First-principles data

LuNbO$_{4}$ [P$\bar{4}$m2], P = 20 GPa / GW (G₀W₀@PBE) (remark: doubtful: the step to a band edge, which was taken from another method's bands, may not hold here) / calculated lowest direct bandgap 1.088 eV
ordered W$_{0.5}$Mo$_{0.5}$N [Cc] / r²SCAN / density of states within about 0.4 eV of the Fermi energy 0.316 states/eV per atom
SrFe$_{2}$SnO$_{6}$ [P4/mmm], P = 1.5 GPa / PBE / V/N 11.4 Å3/atom
Al$_{3}$PAs$_{2}$ [P3m1], same cell size and shape as Ga$_{3}$PAs$_{2}$ / rSCAN / electron effective mass 0.32 m₀
In$_{2}$GaAlO$_{6}$ [Cm] / MACE-MPA-0 (machine-learned potential) / lowest optical phonon frequency at Γ (imaginary shown as negative) 63.53 cm^-1
NbTaCSi [R3m] / r2SCAN+rVV10 / density of states within about 0.2 eV of the Fermi energy 0.651 states/eV per atom / avg. Fermi velocity v$_{F}$ 5.145 10⁵ m/s
ordered PdGe$_{0.5}$Si$_{0.5}$ [Pmn2$_{1}$] / r²SCAN / V/N 15.5 Å3/atom
Zr$_{2}$HfO$_{6}$ [P$\bar{3}$m1], P = 2.5 GPa / MACE-MPA-0 (machine-learned potential) / lowest optical phonon frequency at Γ (imaginary shown as negative) 87.44 cm^-1
InGaAl2P4 [P-4m2] / MACE-MPA-0+D3(BJ) (machine-learned potential) / V/N 21.5 Å3/atom
YSc$_{2}$In$_{3}$N$_{6}$ [C2/m], +1.6% [010] uniaxial strain / PBEsol / V/N 12.5 Å3/atom
FePt [R$\bar{3}$m] / LDA (VWN) / density of states within about 0.2 eV of the Fermi energy 0.800 states/eV per atom / avg. Fermi velocity v$_{F}$ 4.270 10⁵ m/s / spin polarisation of the electronic states near the Fermi level -46.13 % / largest on-site spin moment 2.832 Bohr magnetons; vs measured: FePt (CuAuI type, P4/mmm): ordered moment = 2.8 μB (for Fe, 300 K, ordered, moment parallel to c, neutron diffraction)
Ca$_{3}$Cd$_{8}$ [Im$\bar{3}$m] / LDA (remark: doubtful: it includes the strain energy of another functional's geometry) / formation energy from the elements -0.25 eV atom⁻¹